Task: estimate the r2SCAN result for chlorine substituting for bromine (Cl_Br) in rock salt silver bromide (No. 225) (1/16 substitution).
Answer: substitution energy -0.17 eV

Task: estimate the HSE06 result for antimony substituting for germanium (Sb_Ge) in GeIn₂SnTe₄ (No. 10) (1/4 substitution).
Answer: substitution energy -0.07 eV

Task: estimate the WC result for the (10-11) surface of Ba3Sr2In4 (P-3m1) (4.6 Å film).
Answer: work function 1.46 eV

Task: estimate the PBEsol result for InSe₂Y (No. 160).
Answer: Voigt–Reuss–Hill shear modulus 21.16 GPa, aggregate Young's modulus Y (VRH) 54.22 GPa, elastic constant C11 66.38 GPa, elastic constant C12 23.99 GPa and elastic constant C13 27.87 GPa